Within HSE06, SnIn2ZnN4 (space group Pmn21) is found to have an ω_max(Γ) in HSE06 without LO-TO splitting of 655 cm^-1. Within r2SCAN, Cs4AuCl3 (space group Im-3m) is found to have a density ρ of 4.73 g cm⁻³ and an E_compound − E_competing phases of 14 meV/atom. Within r2SCAN, Al2IrRe2 (space group I4/mmm) is found to have a density ρ of 14.83 g cm⁻³, an E_compound − E_competing phases of -4 meV/atom, an E_coh per atom of 6.48 eV/atom and an electronic density of states at the Fermi level N(EF) of 0.35 per eV per atom. Nb10ZrN(110) surface (space group P4/nmm) was studied in r2SCAN, where its surface energy γ equals 2.16 J m-2. Within HSE06, Mg2SiO4 (space group R-3) is found to have a total magnetic moment per atom of 0.00 Bohr magnetons per atom. CdAs2(110) surface (space group Pna21) was studied in r2SCAN, where its surface energy γ equals 0.45 J m-2. NbSnBaRbO6 (space group P63mc) was studied in r2SCAN, where its total magnetic moment per atom equals 0.00 Bohr magnetons per atom. NbMgB4 (space group Pmmm) was studied in anisotropic Eliashberg theory in r2SCAN, where its anisotropic Eliashberg Tc (r2SCAN, with any spin-orbit correction) equals 0.0 K. Within r2SCAN+rVV10, SnBeLi2Te4(111) surface (space group Pm) (remark: perhaps lowered by a distortion) is found to have a surface energy γ of 0.38 J m-2. HfPbF6 (space group Cmme) was studied in r2SCAN, of the electrons alone, at long wavelengths, where its optical birefringence equals 0.019 and its index of refraction (n) equals 1.685. Within HSE06, ReWCaNaO8 (space group I-4) (temperature: 300) is found to have a maximum directional lattice thermal conductivity κ_lat at room temperature (BTE with HSE06 force constants) of 1.35 W/mK, an average lattice thermal conductivity without isotope scattering at room temperature from the Boltzmann transport equation using HSE06 of 1.26 W/mK, a fractional four-phonon scattering rate Γ4/Γ_tot of heat-carrying phonons at room temperature from the HSE06 Boltzmann transport equation (BTE) of 12.8 %, a thermal-conductivity-weighted median phonon mean free path at room temperature from HSE06 BTE calculations of 7.9 nm, a BTE-calculated a-axis lattice thermal conductivity κL at room temperature at the HSE06 level of 1.35 W/mK and a b-axis lattice thermal conductivity at room temperature (HSE06, phonon BTE) of 1.35 W/mK. Within the Boltzmann equation for a metal (r2SCAN, scaled by Ziman's formula, with PBEsol's spin-orbit correction), Zr5Sn3B (space group P63/mcm) (spin-orbit: if heavy) is found to have a phonon-limited resistivity at 77 K from the Ziman formula (r2SCAN, including any spin-orbit correction) of 9.60 μΩ cm. Within r2SCAN+rVV10, PtKRb(111) surface (space group Pnma) is found to have a surface energy γ of 0.41 J m-2. Within r2SCAN+U, Mn2IrO6 (space group P42/mnm) is found to have a formation energy of -1.57 eV/atom. In7Tl6NaS14 (space group R-3) was studied in r2SCAN, where its density ρ equals 6.21 g cm⁻³, its E_compound − E_competing phases equals 12 meV/atom and its E_coh per atom equals 3.31 eV/atom. CoMgCaH6 (space group P4/nmm) was studied in r2SCAN, where its density ρ equals 2.90 g cm⁻³, its E_compound − E_competing phases equals 35 meV/atom, its E_coh per atom equals 2.90 eV/atom and its electronic density of states at the Fermi level N(EF) equals 0.13 per eV per atom. VReB2 (space group I41md) was studied in r2SCAN, where its cell volume per atom equals 9.4 Å3/atom. Within phonons at Γ and the response to a field (r2SCAN), VAuCu2Se4 (space group P31) (temperature: 600, bands: hse06, carriers: holes, doping: 19) is found to have a relative permittivity εr (static, AMSET input) of 8.8 and an effective polar optical phonon energy of 17 meV. Re2SeS3 (space group P-1) was studied in vdW-DF-cx, where its formation energy equals -0.58 eV/atom. GePS (space group Pnna) was studied in r2SCAN, where its formation energy equals -0.23 eV/atom. SbTe (space group P-3m1) was studied in HSE06 with spin-orbit coupling, where its HSE06+SOC band gap equals 0.00 eV, its signed inversion gap at the HSE06 level (positive if normal, negative if inverted) equals -0.34 eV and its topological gap (HSE06) equals 0.00 eV. As measured, CdSiAs2 (chalcopyrite, I-42d) has a density of 5.117 g/cm³ (X-ray). CdSiAs2 (space group P-4m2) was studied in r2SCAN+rVV10, where its density ρ equals 5.08 g cm⁻³, its E_compound − E_competing phases equals 98 meV/atom and its E_coh per atom equals 3.16 eV/atom. Within HSE06, Mo4V3Sr3S14F3 (space group P-6) is found to have a calculated bandgap of 1.56 eV. AlCa2SbO6 (space group P21/c) was studied in r2SCAN, where its cell volume per atom equals 11.0 Å3/atom. Within r2SCAN+U, K5CuO4 (space group Cccm) is found to have a total magnetic moment per atom of 0.00 Bohr magnetons per atom. Within r2SCAN, CdMg2As2(010) surface (space group Ibca) is found to have a surface energy γ of 0.74 J m-2. BaPd (space group Cmcm) was studied in r2SCAN, where its formation energy equals -0.58 eV/atom. Within HSE06, Re2BeO8 (space group P-3m1) is found to have a calculated smallest direct band-gap energy Eg,dir of 5.08 eV. Within r2SCAN, Mn5Si3-type Zr5Si3 is found to have a total magnetic moment per atom of 0.00 Bohr magnetons per atom. The (11-20) surface of AlSb (space group P63mc) was studied in r2SCAN, where its surface energy γ equals 0.61 J m-2. BiAgBa2 (space group Cmcm) was studied in r2SCAN+rVV10, where its formation energy equals -0.64 eV/atom. Within r2SCAN, Zn4YCa (space group Immm) is found to have a B0 of 61 GPa.